Crystal & System & Theory & Remark & Result \\
\hline
GaP & N replacing P next to S replacing P, charge +1, Cs symmetry, local vibrational mode: the 3rd highest of 3 & r²SCAN & - & ν$_{harm}$ 459 cm⁻¹; harmonic mode frequency ω (64-site supercell, Brillouin zone sampled at one point) 468 cm⁻¹; ν̃_harm (¹⁴N → ¹⁵N at the defect's N) 445 cm⁻¹ \\
Si(100)-(2×1)-H phase with all dimers doubly occupied as H–Si–Si–H & band of the bend of CH bonded to two C (the lower in wavenumber of 2 such; 2 modes per cell) at the reacting site after the step Si-H* + Ir(acac)3 → Si-Ir(acac)2* + Hacac, in-plane cell area of 1.2 nm² & GGA-PBEsol & the product may have lower forms & intensity-weighted centroid of the harmonic frequencies 764 cm⁻¹ \\